Simulation summary

HSE06-D3(BJ)//r²SCAN+rVV10 predicts that the reaction PH2(tBu) → C4H10P* + H* (by P-H scission, with the H going to the surface's O, opening one of the surface's Si-O bonds; PH2(tBu) = (tert-butyl)phosphine) on methylated a-SiO2 (SiOCH model) with 2.8 Si-CH3 and 1.4 OH per nm² (1.45 nm² cell) (remark: r2SCAN+rVV10 missed its lab check on barriers; one patch of a glass that a learned potential made; the slab may have a lower form) has an activation energy from the adsorbed state of 3.01 eV and a transition-state energy referenced to the reactants at infinite separation of 2.24 eV.
HSE06-D3(BJ)//r²SCAN+rVV10 predicts that the reaction AsH2* + H* → AsH* + H2(g) (elimination from an adsorbed fragment; the group's H leaves with the other site's H, and its As atom bonds to that site) at the two atoms of one dimer (Si-AsH2 and Si-H) on otherwise H-covered Si(001)-2×1 (2.36 nm² cell) (remark: not checked against measurements; a structure isn't fully relaxed) has a forward reaction barrier, Ea,fwd of 2.51 eV and a reverse reaction barrier relative to the adsorbed product state of 1.60 eV.